GLLB-SC predicts that a two-dimensional structure of monoclinic ZrTeS<sub>4</sub> (space group C2/m, no. 12) (1 monolayer) has a computed E<sub>gap</sub> of 2.17 eV. r²SCAN+rVV10 gives a monoclinic Pb<sub>3</sub>SnS<sub>4</sub>(010) slab (space group P2<sub>1</sub>/m, no. 11) (4.1 Å thick film) an E<sub>vac</sub> − E<sub>VBM</sub> of 4.89 eV. PET-OMat-S (machine-learned potential) gives hexagonal Ca<sub>2</sub>RhAl<sub>3</sub> (space group P6<sub>3</sub>/mmc, no. 194) a G<sub>VRH</sub> of 42.29 GPa, a VRH-averaged elastic modulus E of 104.9 GPa, a single-crystal elastic constant C11 of 111.8 GPa, a single-crystal elastic constant C12 of 34.92 GPa, a single-crystal elastic constant C13 of 45.33 GPa and a single-crystal elastic constant C33 of 135.6 GPa. BLYP+D3 predicts that a neutral P-on-Cd antisite in LaAgCdP2 (space group P3m1) (30-atom cell) has a computed max. energy gap near E<sub>F</sub> of 0.249 eV and a computed energy gap between occupied and unoccupied states of 0.000 eV. r²SCAN predicts that tetragonal V<sub>2</sub>Fe<sub>4</sub>Ni<sub>5</sub>Pt (space group I4mm, no. 107) has a DOS within ~0.4 eV of E<sub>F</sub> of 0.693 states/eV per atom, a spin polarisation near the Fermi level of -21.97 % and a maximum spin magnetic moment on a single atom of 2.895 μB. rev-vdW-DF2 gives a tetragonal Fe<sub>4</sub>Al<sub>3</sub>(101) slab (space group I4/mmm, no. 139) (8.7 Å thick film) a DOS within ~0.2 eV of E<sub>F</sub> of 0.775 states/eV per atom, a spin polarisation near the Fermi level of -32.24 % and a maximum spin magnetic moment on a single atom of 2.655 μB. rVV10 gives a neutral Hg-on-Ca antisite in Ca2HgBr6 (space group C2/m) (27-atom cell, from the pure elements) an E<sub>form</sub> of 5.07 eV. r²SCAN predicts that a monoclinic ZnAs<sub>2</sub>(001) slab (3.9 Å thick film) has a computed min. direct gap of 0.773 eV. In experiments on bulk ZnAs2 (P21/c), the band gap is 0.92 eV. r²SCAN gives a monoclinic CoCu<sub>4</sub>Al<sub>5</sub>(010) slab (space group C2/m, no. 12) (4.0 Å thick film) a specific surface energy of 1.50 J/m². optB88-vdW predicts that a neutral zirconium-site vacancy (14-fold site) in hexagonal Zr<sub>6</sub>NiGa<sub>2</sub> (space group P-62m, no. 189) (27-site supercell) has a DOS within ~0.4 eV of E<sub>F</sub> of 1.123 states/eV per atom. r²SCAN+D3(BJ) predicts that monoclinic In<sub>6</sub>TeS<sub>2</sub>Se<sub>3</sub> (space group Cm, no. 8) has a unit cell dimension a of 17.12 angstrom, a unit-cell parameter b of 4.029 angstrom, a cell parameter along the c axis of 12.73 angstrom, a mass density of 5.202 g cm⁻³, an average distance from each atom to its closest neighbor of 2.603 angstrom and a β angle of the conventional unit cell of 125.7 °. r²SCAN+rVV10 gives tetragonal La<sub>3</sub>Fe<sub>2</sub>N<sub>3</sub>P<sub>2</sub> (space group I4/mmm, no. 139) an atomic volume of 15.2 Å^3/atom.